Fe7Zn (space group I4/mmm, tetragonal) | DFT-r2SCAN | electric field gradient (EFG) V_zz at zinc nuclei 1.03 ×10²¹ V/m² | zinc electric field gradient (EFG) asymmetry parameter 0.00 | magnitude of C_Q(Zn) 3.05 MHz | highest Zn NQR frequency 0.914 MHz